| Formula | Symmetry | Case | Functional | Remark | Result |
|---|---|---|---|---|---|
| HfZrO4 | Pc | La on Zr's site next to W on Hf's site, polar orthorhombic phase, Hf and Zr in alternate (001) planes, charge -2, spin 3/2, about C1 symmetry, nucleus: Zr with 7 O at 2.05 to 2.25 Å, 3.38 Å from the atom with the most spin | DD-PBE0 on HSE06 geometries | - | ∫(ρ↑ − ρ↓) dV over the atom's Voronoi cell 0.009 electrons |
| clean GaN(101̄0) | - | band of the umbrella of CH3 bonded to N (the lower in wavenumber of 2 such; one mode per cell) at the reacting site after the step SiMe3(NMe2) → SiMe3* + NMe2*, cell covering 1.0 square nanometres | rev-vdW-DF2 | the product may have lower forms | harmonic vibrational frequency 1368 cm^-1 |
| amorphous ternary oxide containing indium and zinc in a mole ratio of 1 to 1 | - | Zn atom (bonded to 4 O; 2.40 Å from the defect) at interstitial H (charge +1; as a hydroxyl; nearest metals In at 2.4 Å, Zn at 2.4 Å, In at 2.7 Å, Zn at 2.7 Å and In at 2.7 Å) | r2SCAN | not checked against measurements; a learned potential made the glass; without the cell's charged background, about 0.2 eV higher per unit of positive charge; with the core hole its sign may differ | initial-state Zn 1s binding energy relative to the average for zinc in the defect-free film 0.29 eV; initial-state chemical shift of the Zn 1s XPS binding energy from the same atom's defect-free value 0.27 eV |
| reconstruction of clean monoclinic HfO₂(001) in which 2 F were then put in place of O at 2.8 per nm² | - | recoil ejection of HfF from the surface, E_kick = 21.16 eV away from the surface along its normal, on HfF as a whole incl. bridging ligands, single run, 4 Hf-O, 1 Hf-F and 1 F-Hf anchoring bonds, Hf 1.21 Å below the topmost atom, 1.06 nm² cell, 0 K | r2SCAN molecular dynamics | - | potential energy change ΔV at 115.41 fs along the trajectory 12.83 eV; potential energy change ΔV at 140.88 fs along the trajectory 13.47 eV; potential energy change ΔV at 175.97 fs along the trajectory 15.43 eV; potential energy change ΔV at 207.69 fs along the trajectory 14.26 eV; potential energy change ΔV at 242.48 fs along the trajectory 15.37 eV |